Calculated properties

According to r²SCAN+rVV10, LaMnSb2 [P4/nmm] has a states at the Fermi level of 0.24 per eV per atom. At the r²SCAN+U shifted to the HSE06 gap level, Ra₂CrUO₆ [Fm3̄m] shows a refractive index at long wavelengths of 2.14, an electronic permittivity of 4.58, a refractive index at 589 nm of 2.19, a Abbe number of 29, an onset of direct absorption at 1 per μm of 4.40 eV and a computed onset above band gap of 0.51 eV. At the DFT-r2SCAN level, Nb₂Ru₅Ir [Pbam] shows a reflectance (450 nm) of 70 %, a reflectance (550 nm) of 60 %, a reflectance (633 nm) of 58 % and a reflectance (650 nm) of 59 %. According to r²SCAN+rVV10, C₆H₇NO₅ [P1̄] has an electron density of states mass of 8.1 m_e, an effective density of conduction states at 300 K of 5.8e+20 per cm³, a distance to the next conduction band of 0.16 eV, a hole mass of 10 m_e, a hole density of states mass of 15 m_e and an effective density of valence states at 300 K of 1.4e+21 per cm³. According to DFT-r2SCAN, NpO₂(IO₃) [Pna2₁] has an electrons per atom (filled shells, Np 6d) of 1.4, a band centre from the valence band top (filled shells, Np 6d) of -4.35 eV, an electrons per atom (filled shells, Np 5f) of 3.8, a band centre from the valence band top (filled shells, Np 5f) of -1.35 eV, an electrons per atom (filled shells, I 5p) of 2.1 and a band centre from the valence band top (filled shells, I 5p) of -6.40 eV. At the r²SCAN+rVV10 level, TlIn₃Br₈ [C2/m] shows an energy of formation of -0.90 eV per atom. According to r²SCAN+rVV10, NaAuPaTe3 [P21/m] has a nearest neighbours (Au–Te) of 2.77 Å, a nearest neighbours (Pa–Te) of 3.02 Å and a nearest neighbours (Na–Te) of 3.24 Å. According to DFT-r2SCAN, K₄CuNp₃O₁₂ [I4/mmm] has a site moments (Cu) of 0.62 μB.